Computed values

Task: estimate the vdW-DF3-opt2 result for BPSi2 (110) [#122] (t_film = 15.8 Å).
Answer: computed band gap 0.00 eV

Task: estimate the DFT-r2SCAN result for gallium orthoarsenate (110) [#20] (t_film = 15.0 Å).
Answer: electron affinity 4.95 eV

Task: estimate the DFT-HSE06 result for the (110) surface of MgSc4Ag5 [P4/mmm] (9.4 Å film).
Answer: work function 3.67 eV

Q: What does DFT-r2SCAN give for neutral antisite Ba on the Pd sublattice in BaPPd [#187] (24-atom supercell)?
A: The mean outward shift of the defect site's first shell of neighbours is 0.372 Å and the largest shift of a host atom is 0.372 Å.

Q: What does r2SCAN+SOC give for a neutral Au monovacancy (next to 3 Au, 3 Ge and 8 Sc) in Au3GeSc4 [#166] (32-site supercell, all Δμ = 0 relative to the elemental phases) (remark: doubtful: it includes the strain energy of another functional's geometry)?
A: The defect formation energy is 1.61 eV.

Q: What does TM give for Mn2Si2Y (100) [#139] (t_film = 7.7 Å)?
A: The net moment is 0.82 μB/atom.

Task: estimate the DFT-PBEsol result for N substituting for C in Si4CGe3 [Pmm2] (1 in 4).
Answer: substitution energy -1.53 eV

Task: estimate the DFT-HSE06 result for Ga2Se3 [I41md].
Answer: energy of formation -0.71 eV/atom
When Ga2Se3 (cubic, F-43m) is measured, the formation enthalpy is -408.8 kJ/mol (298 K).

Task: estimate the HISS result for V12Al3Ge [Pmmm].
Answer: density of states within about 0.4 eV of the Fermi level 0.842 states/eV per atom

Q: What does DFT-PBEsol give for ClF3PdRb2 [#38]?
A: The energy of formation is -1.98 eV/atom.

Q: What does DFT-HSE06 give for substitutional Li on the Au site (11-fold site) in Au2CoIn2 [#156] (substitution level 1/12)?
A: The density of states within about 0.4 eV of the Fermi level is 0.244 states/eV per atom and the largest spin moment on one atom is 2.047 μB.

Task: estimate the DFT-r2SCAN result for vanadium aluminum carbide (11-20) [#160] (t_film = 4.3 Å).
Answer: work function 4.14 eV

Task: estimate the DFT-HSE06 result for substitutional Pt on the Ir site in IrMgP [#14] (25% Pt substitution).
Answer: density of states within about 0.4 eV of the Fermi level 0.185 states/eV per atom

Q: What does DFT-PBEsol give for Fe2Ni7 [#162] (remark: without LO-TO splitting)?
A: The top optical phonon is 293 cm-1.

Q: What does DFT-r2SCAN give for GeO6SiSn [#149]?
A: The volume is 9.6 Å³/atom.

Q: What does HISS give for Ag4CaGa2Zn (10-10) [#166] (t_film = 6.4 Å) (remark: doubtful: it includes the strain energy of another functional's geometry)?
A: The surface energy is 0.79 J/m2.

Q: What does DFT-r2SCAN give for Co9NbTa2 [#166]?
A: The elastic constant C33 is 507.0 GPa, the elastic constant C44 is 125.0 GPa, the Poisson's ratio (Hill average) is 0.277, the longitudinal speed of sound in a polycrystal is 6.250 km/s, the transverse speed of sound in a polycrystal is 3.470 km/s and the elastic Debye temperature is 507.5 K.

Task: estimate the DFT-HSE06 result for CaO6Sn2Sr [#31].
Answer: lattice constant a 7.978 Å, lattice constant b 5.710 Å and lattice constant c 5.612 Å

Task: estimate the DFT-r2SCAN result for ordered YAs0.75Sb0.25 [#65].
Answer: density of states within about 0.4 eV of the Fermi level 0.099 states/eV per atom

Task: estimate the r2SCAN+SOC result for Zr substituting for Ta in TiNb2TaC4 [P4/mmm] (1 in 4).
Answer: density of states within about 0.4 eV of the Fermi level 0.330 states/eV per atom

Q: What does PET-OMat-S (machine-learned potential) give for Fe2GeMn (110) [#216] (t_film = 6.0 Å)?
A: The surface energy is 1.59 J/m2.

Task: estimate the PET-OMat-S (machine-learned potential) result for CsF5KMoO [#44].
Answer: volume 21.5 Å³/atom

Task: estimate the DFT-r2SCAN result for Ca4In3Mg [#166].
Answer: density 3.823 g/cm³, mean distance to the nearest neighbour 3.299 Å, lattice constant a 5.454 Å, lattice constant c 26.76 Å and mean distance from Ca to its 8 nearest neighbours 3.343 Å

Q: What does DFT-PBEsol give for Mo3Nb3W2 [#2] (remark: doubtful: it relaxed to a cell whose proportions differ from the given one's by over 8%)?
A: The bulk modulus is 254 GPa.